Computed values

Crystal & Space group & Method & Heat of formation [eV atom⁻¹] \\
\hline
PtPdNi2 & C2/m & SevenNet-l3i5 (machine-learned potential) & 0.01 \\